HISS gives interstitial-type O defect near the interface of an orthorhombic Hf0.5Zr0.5O2(100) layer on non-crystalline SiO2 (5.6 Å into the orthorhombic Hf0.5Zr0.5O2 from interface 2, bonded to 2 Hf + 1 O at charge 0, bonded to 2 Hf + 1 Zr at charge -2) (remark: one site in one model; a metastable level in HSE06; the same calculation in HSE06 missed its lab check) a transition level above valence band of orthorhombic Hf0.5Zr0.5O2 (0/-1) of 3.56 eV and a transition level above valence band of orthorhombic Hf0.5Zr0.5O2 (-1/-2) of 2.26 eV.